{"compound": "zincblende AlSb", "system": "substitutional Si impurity at the Al site, charge state +1", "method": "r2SCAN", "Si off-centering distance d_off [Å]": 0.01}
{"compound": "wurtzite GaN", "space_group": "No. 186", "system": "substitutional Si impurity at the Ga site, charge state +1", "method": "r2SCAN", "Si off-centering distance d_off [Å]": 0.00}